Task: estimate the DFT-HSE06 result for a V_O in a TiN(001)-electrode stack of amorphous HfO2 (4.3 Å from the electrode's outer plane at interface 1, in the amorphous HfO2, at a site bonded to 2 Hf, 8.6×10¹³ per cm²) (remark: one site in one model; only metastable here; far spins add noise; not checked against measurements).
Answer: formation energy at the electrode's Fermi level (against O2 molecules) 6.27 eV, scavenging energy to move this site's O into the electrode (negative if favourable) (between the electrode's inner atoms) 7.93 eV, scavenging energy to move this site's O into the electrode (negative if favourable) (in a vacancy of N that the electrode already has) 2.24 eV and energy to move this site's O to the nearer interface (negative if favourable) 2.28 eV